Compound & Symmetry & Functional & Remark & Alloy formation enthalpy from the R3 parent compounds NaScAg$_{2}$Cl$_{6}$ and NaScCu$_{2}$Cl$_{6}$ [meV atom⁻¹] \\
\hline
AgCuScNaCl$_{6}$ & R3, #146 & r²SCAN & doubtful: the cell and its end members may not have kept one structure & 6.918 \\